First-principles data

cubic Al2 Au1 (space group Fm-3m, #225), vacancy-assisted copper migration, on the Al sublattice, in a pair with one Al vacancy by PBEsol on r2SCAN geometries (remark: the same calculation in r2SCAN missed its lab check; an upper bound) → activation energy of diffusion at a fixed vacancy concentration 0.91 eV